DFT (PBEsol) gives C diffusion in bulk fcc Ir (remark: the same calculation in r2SCAN missed its lab check) a relative energy of substitutional C, referenced to the most stable C state there of 0.84 eV and an E(C_i) − E(most stable C state there) of 0.00 eV.